{"compound": "CuHf", "space_group": "P4/nmm, No. 129", "method": "rSCAN", "DOS within ~0.4 eV of EF [states/eV per atom]": 0.500}
{"compound": "IrFe3Hf4", "space_group": "P4/mmm, No. 123", "method": "LDA", "DOS within ~0.4 eV of EF [states/eV per atom]": 0.703, "spin polarization P close to the Fermi level [%]": 18.00, "polycrystalline shear modulus in the Voigt-Reuss-Hill approximation [GPa]": 60.56, "aggregate Young's modulus Y (VRH) [GPa]": 165.4, "elastic stiffness constant C11 [GPa]": 272.7, "elastic stiffness constant C12 [GPa]": 157.9}
{"compound": "TlInNd2", "space_group": "P4/mmm, No. 123", "method": "TASK", "DOS within ~0.4 eV of EF [states/eV per atom]": 2.496, "spin polarization P close to the Fermi level [%]": 79.24, "largest local spin magnetic moment μ_spin [μB]": 3.424}
{"compound": "SnIr2Ge", "space_group": "P-6m2, No. 187", "system": "1/1 SL", "method": "PBEsol", "DOS within ~0.4 eV of EF [states/eV per atom]": 0.370, "polycrystalline shear modulus in the Voigt-Reuss-Hill approximation [GPa]": 59.42, "aggregate Young's modulus Y (VRH) [GPa]": 161.3, "highest phonon frequency at q = 0 for the cell used in the calculation [cm-1]": 193.2, "Poisson's ratio νH in the Hill approximation": 0.357, "polycrystalline longitudinal elastic wave velocity vl [km/s]": 4.434}
{"compound": "Ti2C", "space_group": "P-3m1", "method": "PBEsol", "DOS within ~0.4 eV of EF [states/eV per atom]": 0.855}
{"compound": "Ga4Au2ReFe", "space_group": "P2/m, No. 10", "system": "2/2 SL", "method": "PBEsol", "DOS within ~0.4 eV of EF [states/eV per atom]": 0.585, "spin polarization P close to the Fermi level [%]": -23.73, "largest local spin magnetic moment μ_spin [μB]": 1.494}
{"compound": "NdPt2SiGe", "space_group": "I4mm", "system": "1 + 1 superlattice", "method": "LDA", "DOS within ~0.4 eV of EF [states/eV per atom]": 2.303, "spin polarization P close to the Fermi level [%]": 69.55, "largest local spin magnetic moment μ_spin [μB]": 3.226}
{"compound": "Bi2Eu2Sr", "space_group": "P-3m1, No. 164", "method": "TASK", "DOS within ~0.4 eV of EF [states/eV per atom]": 2.126, "spin polarization P close to the Fermi level [%]": 99.94, "largest local spin magnetic moment μ_spin [μB]": 6.643}
{"compound": "Fe3Mn3Ge2", "space_group": "Pmmm, No. 47", "system": "1/1 SL", "method": "PBEsol", "remark": "doubtful", "DOS within ~0.4 eV of EF [states/eV per atom]": 0.906, "spin polarization P close to the Fermi level [%]": 36.68, "largest local spin magnetic moment μ_spin [μB]": 2.387}
{"compound": "PdNb", "space_group": "P4/nmm, No. 129", "method": "revTPSS", "DOS within ~0.4 eV of EF [states/eV per atom]": 0.795}
{"compound": "VNbC2", "space_group": "P4/mmm, No. 123", "system": "1/1 SL", "method": "r2SCAN", "DOS within ~0.4 eV of EF [states/eV per atom]": 0.504}
{"compound": "InAgAuCu", "space_group": "Pmm2, No. 25", "system": "1/1 SL", "method": "vdW-DF2", "DOS within ~0.4 eV of EF [states/eV per atom]": 0.305}
{"compound": "MoFe3", "space_group": "Cmcm", "method": "r2SCAN", "remark": "doubtful", "DOS within ~0.4 eV of EF [states/eV per atom]": 0.771, "spin polarization P close to the Fermi level [%]": 23.17, "largest local spin magnetic moment μ_spin [μB]": 2.725}
{"compound": "Ca2Pd2Ga", "space_group": "Fdd2", "method": "PBEsol", "DOS within ~0.4 eV of EF [states/eV per atom]": 0.455}
{"compound": "CoPt3Fe2", "space_group": "P4/mmm, No. 123", "method": "r2SCAN+rVV10", "DOS within ~0.4 eV of EF [states/eV per atom]": 0.663, "spin polarization P close to the Fermi level [%]": -56.42, "largest local spin magnetic moment μ_spin [μB]": 3.278}
{"compound": "SrCaGe2N2", "space_group": "P4mm", "system": "1 + 1 superlattice", "method": "LDA", "DOS within ~0.4 eV of EF [states/eV per atom]": 0.175}
{"compound": "CrFeIr2", "space_group": "P2/m", "system": "2 + 2 superlattice", "method": "PBEsol", "remark": "doubtful", "DOS within ~0.4 eV of EF [states/eV per atom]": 1.004, "largest local spin magnetic moment μ_spin [μB]": 1.250}
{"compound": "Co4NiPt", "space_group": "Pmn21", "system": "2 + 2 superlattice", "method": "r2SCAN", "DOS within ~0.4 eV of EF [states/eV per atom]": 0.852, "spin polarization P close to the Fermi level [%]": -72.57, "largest local spin magnetic moment μ_spin [μB]": 1.980}
{"compound": "AlZnY2", "space_group": "P4/mmm, No. 123", "method": "r2SCAN", "DOS within ~0.4 eV of EF [states/eV per atom]": 0.546}
{"compound": "IrRh3", "space_group": "I4/mmm, No. 139", "method": "r2SCAN", "DOS within ~0.4 eV of EF [states/eV per atom]": 1.194}
{"compound": "NaSmTe2", "space_group": "R-3m", "method": "PBEsol", "DOS within ~0.4 eV of EF [states/eV per atom]": 2.063, "spin polarization P close to the Fermi level [%]": 87.93, "largest local spin magnetic moment μ_spin [μB]": 5.284}
{"compound": "InCo2S2", "space_group": "I4/mmm, No. 139", "method": "r2SCAN", "DOS within ~0.4 eV of EF [states/eV per atom]": 0.592, "spin polarization P close to the Fermi level [%]": 26.14, "largest local spin magnetic moment μ_spin [μB]": 0.878}
{"compound": "TiTaSi4", "space_group": "F222, No. 22", "system": "1/1 SL", "method": "PBEsol", "DOS within ~0.4 eV of EF [states/eV per atom]": 0.282, "polycrystalline shear modulus in the Voigt-Reuss-Hill approximation [GPa]": 130.6, "aggregate Young's modulus Y (VRH) [GPa]": 313.4, "Poisson's ratio νH in the Hill approximation": 0.200, "polycrystalline longitudinal elastic wave velocity vl [km/s]": 7.200, "transverse acoustic velocity vT in polycrystalline form [km/s]": 4.408}
{"compound": "RuMoSi", "space_group": "Pnma, No. 62", "method": "HISS", "DOS within ~0.4 eV of EF [states/eV per atom]": 0.307}
{"compound": "Au5Ag5Pt2", "space_group": "Pmmm, No. 47", "system": "1/1 SL", "method": "r2SCAN", "DOS within ~0.4 eV of EF [states/eV per atom]": 0.343}
{"compound": "CoIrSc2", "space_group": "Fm-3m, No. 225", "method": "LDA", "DOS within ~0.4 eV of EF [states/eV per atom]": 0.448, "spin polarization P close to the Fermi level [%]": 3.76, "largest local spin magnetic moment μ_spin [μB]": 0.148}
{"compound": "RhIr2Co2", "space_group": "P4/m, No. 83", "system": "1/1 SL", "method": "WC", "DOS within ~0.4 eV of EF [states/eV per atom]": 1.426, "spin polarization P close to the Fermi level [%]": -3.11, "largest local spin magnetic moment μ_spin [μB]": 1.236}
{"compound": "NbPt3", "space_group": "I4/mmm", "method": "SCAN+rVV10", "DOS within ~0.4 eV of EF [states/eV per atom]": 0.509}
{"compound": "AlPdNi", "space_group": "P4/nbm, No. 125", "system": "2/2 SL", "method": "vdW-DF-C09", "DOS within ~0.4 eV of EF [states/eV per atom]": 0.573}
{"compound": "GaNiRuLi", "space_group": "F-43m, No. 216", "method": "WC", "DOS within ~0.4 eV of EF [states/eV per atom]": 0.976}
{"compound": "Ag4Au2InSn", "space_group": "P3m1", "system": "1 + 1 superlattice", "method": "TPSS", "DOS within ~0.4 eV of EF [states/eV per atom]": 0.290}
{"compound": "HfZrTeSe", "space_group": "Pm", "system": "1 + 1 superlattice", "method": "PBEsol", "DOS within ~0.4 eV of EF [states/eV per atom]": 0.397}